{"formula": "PtWS3Se", "sg": "P3m1", "xc": "MS0", "remark": "doubtful: it includes the strain energy of another functional's geometry", "enthalpy of formation [eV atom⁻¹]": -0.3}
{"formula": "ordered Ga0.75Al0.25Sb0.25P0.75", "sg": "Pm", "xc": "PBEsol", "enthalpy of formation [eV atom⁻¹]": -0.3}
{"formula": "ZrTaSnSe6 (zirconium tantalum tin selenide)", "sg": "P3m1", "xc": "r2SCAN+D3(BJ)", "enthalpy of formation [eV atom⁻¹]": -0.9}
{"formula": "RbAuSe2 (rubidium gold selenide)", "sg": "P4/mbm", "xc": "r2SCAN+rVV10", "remark": "doubtful: it includes the strain energy of another functional's geometry", "enthalpy of formation [eV atom⁻¹]": -0.7}
{"formula": "Ti3MoRu2 intermetallic", "sg": "P4/mmm", "xc": "PET-OMat-S (machine-learned potential)", "enthalpy of formation [eV atom⁻¹]": -0.5}
{"formula": "Sn2ZrS3Se3", "sg": "R3", "xc": "LDA", "remark": "doubtful: it includes the strain energy of another functional's geometry", "enthalpy of formation [eV atom⁻¹]": -0.7}
{"formula": "NbCoRuSi2", "sg": "I-4m2", "xc": "PET-OMat-S (machine-learned potential)", "enthalpy of formation [eV atom⁻¹]": -0.5}
{"formula": "Ga2MgSe2Te2", "sg": "C2", "xc": "HSE06", "enthalpy of formation [eV atom⁻¹]": -0.8}